Formula	Space group	System	Functional	Remark	Result
ordered NiPSe1.5S1.5	P1, #1	(112) face, terminated by S (out of PS), with Se, Ni, P (out of PS) and Se beneath, from the bulk band edges	hybrid DFT (HSE06)	-	EA 3.82 eV
BN	-	Cu_{i} migration, hexagonal, q = 0, unpaired electrons: 1	CCSD(T) embedded in RPA+	The program warned of lost_moment; this method missed its lab check	ΔEm for migration in the (0 0 1) plane 0.21 eV
C20H28N8Na2NiO6	P-1, #2	(101) face, terminated by 2 H, with C2NH2 (out of C4ONH5), NH2, C, H, C, NH2, C2OH3 (out of C4ONH5), C2N, C2OH and O beneath, from the bulk band edges	r2SCAN+rVV10	-	E_vac − E_VBM 4.73 eV
CaZnO2	Pna21, #33	(110) face, ZnO-terminated, with ZnO beneath, from the bulk band edges	hybrid DFT (HSE06)	-	EA 3.65 eV
Sr2LaCu2GaO7	Ima2, #46	(310) face, Cu-terminated, with Cu and Sr beneath, from the bulk band edges	DFT (r2SCAN)	-	E_vac − E_VBM 4.60 eV
Y3ONS2	C2/m	C on N's site	r2SCAN with HSE06 band edges	-	PL FWHM (300 K, hole capture, initial charge -1) 0.44 eV
baddeleyite-type HfO2	-	complex of a carbon dopant on an oxygen site and a titanium dopant on a hafnium site	PBE0	C_O–Ti_Hf(+6) may not be converged; the host may rearrange around C_O(+6); C_O(+6) may not be converged	E_bind (energy cost of separating the pair) for C_{O}[6+] + Ti_{Hf}[0] -> (C_{O}-Ti_{Hf})[6+] 0.86 eV
zinc-blende SiGe	F-43m	P on Si's site next to a vacancy of Ge, an ordered alloy	hybrid DFT (HSE06)	P_Si–v_Ge(-1) can rearrange into a lower defect; P_Si(+1) can rearrange into a lower defect; v_Ge(-2) can rearrange into a lower defect	E_bind (energy cost of separating the pair) for P_{Si}[1+] + V_{Ge}[2−] -> (P_{Si}-V_{Ge})[1−] 1.58 eV
CdS	P63mc, #186	antisite sulfur on the cadmium sublattice, 2b site (1/3, 2/3, 0.25), under the growth conditions most favorable for the defect	r2SCAN+rVV10 with HSE06 band edges	-	formation energy in the +2 charge state with the Fermi level at the valence band maximum 1.19 eV; formation energy in the +1 charge state with the Fermi level at the valence band maximum 1.35 eV; formation energy in the 0 charge state with the Fermi level at the valence band maximum 2.09 eV; formation energy in the -1 charge state with the Fermi level at the valence band maximum 3.83 eV; formation energy in the -2 charge state with the Fermi level at the valence band maximum 5.75 eV
MnFe5Al6	Cmmm, #65	(001) face, MnFe2-terminated, with 3 Al beneath and, on the other side, terminated by 3 Al, with 3 Fe beneath	DFT (r2SCAN)	-	surface energy averaged over both terminations 2.40 J m-2; mean direction-averaged surface stress (tensile positive) 0.4 N/m
Bi25GaO39	P1	O vacancy, site 1a at 0.97 0.59 0.1, in the growth that favours it most	r2SCAN with HSE06 band edges	further charges may be stable	defect formation energy at mid-gap 0.25 eV
GeTe	Pnma, #62	-	r2SCAN+rVV10	-	NN Ge–Te separation 2.74 angstrom